Simulation summary

r2SCAN+rVV10//rev-vdW-DF2 run on elementary step NH3(ad) → NH2(ad) + H(ad) on acac-modified Ru(0001) (ligand density 1.9 nm⁻²), 1.59 nm² cell, acac: acetylacetonate (remark: the same calculation in rev-vdW-DF2 missed its lab check on clean surfaces' barriers; the barrier may be too high, as the path starts above the reactants' lowest state; the clean surface's cell may differ in width) finished: energy of the transition state less that on the clean surface, both relative to the gas = 0.18 eV
rev-vdW-DF2 run on reaction Mo((CH3)3CN)2(N(CH3)2)2* + O* → Mo(CH3C(CH2)(CH3)N)((CH3)3CN)(N(CH3)2)2* + OH* on Mo(110) precovered with 4.6 O per nm², 1.75 nm² cell (remark: this method missed its lab check on clean surfaces' barriers; the clean surface's cell may differ in width) finished: energy of the transition state less that on the clean surface, both relative to the gas = 1.09 eV